Simulation summary

Compound	Symmetry	System	Functional	Remark	Result
alpha-quartz SiO2	P3221	Cu on Si's site, charge +1, spin 2, about C2 symmetry, nucleus: O with 1 Si at 1.69 Å and 1 Cu at 1.98 Å, 1.98 Å from the atom with the most spin, mean of 2 alike	PBEsol on HSE06 geometries	a lower, rearranged state exists	isotropic part of the ¹⁷O hyperfine tensor -8.33 MHz; electron–nuclear dipolar coupling constant T for ¹⁷O (A∥ = A_iso + 2T) -8.57 MHz; ¹⁷O nuclear quadrupole coupling e²Qq/h -1.07 MHz; Voronoi atomic spin population ρ 0.725 electrons
monoclinic HfO2	P21/c	N on O's site next to interstitial F, charge -1, spin 1/2, on the O site with 3 Hf at a mean 2.08 Å, about C1 symmetry, nucleus: O with 4 Hf at 2.12 to 2.29 Å, 2.65 Å from the atom with the most spin	HSE06	this charge is never the stable one	isotropic part of the ¹⁷O hyperfine tensor -13.0 MHz; electron–nuclear dipolar coupling constant T for ¹⁷O (A∥ = A_iso + 2T) -3.73 MHz; ¹⁷O nuclear quadrupole coupling e²Qq/h -0.86 MHz; electric field gradient asymmetry parameter 0.31; Voronoi atomic spin population ρ 0.021 electrons; s-orbital spin population in the atom's PAW sphere 0.002 electrons